{"compound": "PdTiSi", "space_group": "No. 187", "system": "on the lattice of ScPdSi", "method": "r2SCAN", "mean distance to the closest neighbouring atom [Å]": 2.595, "mean distance d_avg of the 14 nearest atoms from the Ti site [Å]": 2.964}
{"compound": "Cs2O8IBr", "space_group": "I-4m2", "method": "PBEsol", "cell volume per atom [Å³ per atom]": 21.1}